Simulation summary

Formula  Symmetry  Functional  Remark  Result
Pt2CdGa  P4/mmm  r²SCAN  -  second-order elastic constant C33 218.1 GPa; second-order elastic constant C44 49.08 GPa; Hill-averaged Poisson ratio 0.386; polycrystalline longitudinal sound velocity 3.917 km s⁻¹; transverse wave speed cT in a polycrystalline solid 1.691 km s⁻¹; ΘD (elastic) 226.2 K
Sc2GaAlN4  I-4  GGA-PBEsol  without LO-TO splitting  highest phonon wavenumber at q = 0 (without LO–TO splitting) 642 cm-1
CsCl-type ScAl  -  MS-B86bl  -  volume per atom 19 Å^3/atom
Mg2Cu3Bi  R-3m, no. 166  GGA-PBEsol  without LO-TO splitting  highest phonon wavenumber at q = 0 (without LO–TO splitting) 267 cm-1